Simulation summary

monoclinic YLuCl$_6$ (yttrium lutetium chloride) (space group C2), sheet, 1-layer slab by PBE+D3(BJ) → average nearest-neighbor distance ⟨d$_{NN}$⟩ 2.604 Å, thickness d from the bottommost to the topmost atom 2.955 Å, lattice constant a 6.768 Å
monoclinic Hf$_3$S$_5$Te (space group Cm), sheet, 2-layer stack by PBE+D3(BJ) → average nearest-neighbor distance ⟨d$_{NN}$⟩ 2.558 Å, thickness d from the bottommost to the topmost atom 9.470 Å, mean layer spacing 6.098 Å
LT-TiPtGe (110) surface, 10.6 Å thick by PBE → average nearest-neighbor distance ⟨d$_{NN}$⟩ 2.542 Å, separation of the film's two opposite outermost atomic planes 8.590 Å, shortest nearest-neighbor distance 2.504 Å
HfZr2N3 (space group C2/m), (010) surface, 14.4 Å film by PBEsol → average nearest-neighbor distance ⟨d$_{NN}$⟩ 2.203 Å, separation of the film's two opposite outermost atomic planes 12.68 Å, shortest nearest-neighbor distance 2.112 Å
orthorhombic Pd$_2$Au intermetallic (space group Cmcm), (001) slab, 5.9 Å thick by PBEsol → average nearest-neighbor distance ⟨d$_{NN}$⟩ 2.746 Å, separation of the film's two opposite outermost atomic planes 4.043 Å, shortest nearest-neighbor distance 2.726 Å
orthorhombic TiIrSi$_2$ (titanium iridium silicide) (space group Pmc2$_1$), (010) slab, 4.6 Å thick by PBEsol → average nearest-neighbor distance ⟨d$_{NN}$⟩ 2.423 Å, separation of the film's two opposite outermost atomic planes 3.904 Å, shortest nearest-neighbor distance 2.344 Å
Hg3In (space group Pmmn), (100) surface, 5.7 Å film by PBE → average nearest-neighbor distance ⟨d$_{NN}$⟩ 3.259 Å, separation of the film's two opposite outermost atomic planes 3.562 Å, shortest nearest-neighbor distance 3.230 Å
tetragonal HfSnS$_4$ (hafnium tin sulfide) (space group I4$_1$/a), (110) slab, 6.6 Å thick by PBE → average nearest-neighbor distance ⟨d$_{NN}$⟩ 2.454 Å, separation of the film's two opposite outermost atomic planes 6.074 Å, shortest nearest-neighbor distance 2.403 Å
trigonal AgGaO$_2$ (silver gallium oxide) (space group P3m1), (11$\bar{2}$0) slab, 8.0 Å thick by PBE (remark: doubtful: the cells may differ in a second way, such as a distortion that only some of them made, so their differences needn't come from the stated change) → average nearest-neighbor distance ⟨d$_{NN}$⟩ 1.949 Å, separation of the film's two opposite outermost atomic planes 7.494 Å, shortest nearest-neighbor distance 1.805 Å
c-BN (110) surface, 7.7 Å thick by PBE → average nearest-neighbor distance ⟨d$_{NN}$⟩ 1.516 Å, separation of the film's two opposite outermost atomic planes 6.396 Å, shortest nearest-neighbor distance 1.459 Å
monoclinic Ge4SSeTe2 (space group Cm, monoclinic), (0 1 0) facet, thickness t = 10.0 Å by PBEsol → average nearest-neighbor distance ⟨d$_{NN}$⟩ 2.553 Å, separation of the film's two opposite outermost atomic planes 8.271 Å, shortest nearest-neighbor distance 2.268 Å
cubic NiSi$_2$ (nickel silicide) (space group Fm$\bar{3}$m), (111) slab, 12.4 Å thick by PBEsol → average nearest-neighbor distance ⟨d$_{NN}$⟩ 2.313 Å, separation of the film's two opposite outermost atomic planes 10.66 Å, shortest nearest-neighbor distance 2.294 Å
trigonal Pb3SSeTe(11-20) slab (space group No. 156), thickness t = 4.3 Å by LDA → average nearest-neighbor distance ⟨d$_{NN}$⟩ 2.757 Å, separation of the film's two opposite outermost atomic planes 2.276 Å, shortest nearest-neighbor distance 2.666 Å
rhombohedral ordered Cd$_{0.2}$Zn$_{0.8}$Te (11$\bar{2}$0) surface (space group R3m), 8.7 Å thick by PBEsol → average nearest-neighbor distance ⟨d$_{NN}$⟩ 2.612 Å, separation of the film's two opposite outermost atomic planes 7.552 Å, shortest nearest-neighbor distance 2.582 Å
monoclinic ZrSe$_3$ (zirconium selenide) (space group P2$_1$/m), sheet, 1-layer slab by PBE+D3(BJ) → average nearest-neighbor distance ⟨d$_{NN}$⟩ 2.558 Å, thickness d from the bottommost to the topmost atom 6.201 Å, lattice constant a 3.724 Å, length of lattice vector b 5.376 Å
Pd$_2$Au$_3$ intermetallic, (100) film, approx. thickness: 8 Å, orientation: {211} (parent cubic basis), substitution: Co for outermost Pd by PBEsol → average nearest-neighbor distance ⟨d$_{NN}$⟩ 2.639 Å, thickness d from the bottommost to the topmost atom 6.543 Å, d$_{NN}$ between a substituted site and the rest of the film 2.538 Å
rhombohedral InGa$_3$AlP$_5$ (indium gallium aluminum phosphide) (space group R3m), (11$\bar{2}$0) slab, 5.9 Å thick by r²SCAN → average nearest-neighbor distance ⟨d$_{NN}$⟩ 2.354 Å, separation of the film's two opposite outermost atomic planes 4.673 Å, shortest nearest-neighbor distance 2.314 Å
In2AgSn (space group P4/mmm), (110) surface, 9.4 Å film by PBE → average nearest-neighbor distance ⟨d$_{NN}$⟩ 3.027 Å, separation of the film's two opposite outermost atomic planes 7.545 Å, shortest nearest-neighbor distance 2.904 Å
chalcopyrite CuInSe2 (space group I-42d), (110) surface, 8.1 Å film by r²SCAN → average nearest-neighbor distance ⟨d$_{NN}$⟩ 2.417 Å, separation of the film's two opposite outermost atomic planes 6.687 Å, shortest nearest-neighbor distance 2.321 Å
orthorhombic Zn$_2$NCl (100) surface (space group Pna2$_1$), 9.1 Å thick by PBEsol → average nearest-neighbor distance ⟨d$_{NN}$⟩ 1.957 Å, separation of the film's two opposite outermost atomic planes 7.383 Å, shortest nearest-neighbor distance 1.804 Å
PdZn, (101) film, about 9 Å thick, with Au for the outermost Zn by PBE → average nearest-neighbor distance ⟨d$_{NN}$⟩ 2.611 Å, thickness d from the bottommost to the topmost atom 7.179 Å, d$_{NN}$ between a substituted site and the rest of the film 2.704 Å
rhombohedral NiFe intermetallic (space group R$\bar{3}$m), (11$\bar{2}$0) slab, 7.5 Å thick by PBE → average nearest-neighbor distance ⟨d$_{NN}$⟩ 2.431 Å, separation of the film's two opposite outermost atomic planes 6.236 Å, shortest nearest-neighbor distance 2.412 Å
orthorhombic Hf$_4$CN (010) surface (space group Cmmm), 3.8 Å thick by PBE → average nearest-neighbor distance ⟨d$_{NN}$⟩ 2.221 Å, separation of the film's two opposite outermost atomic planes 2.925 Å, shortest nearest-neighbor distance 2.208 Å
tetragonal Co$_2$B (cobalt boride) (space group I4/mcm), (101) slab, 6.4 Å thick by PBEsol → average nearest-neighbor distance ⟨d$_{NN}$⟩ 2.040 Å, separation of the film's two opposite outermost atomic planes 5.168 Å, shortest nearest-neighbor distance 1.997 Å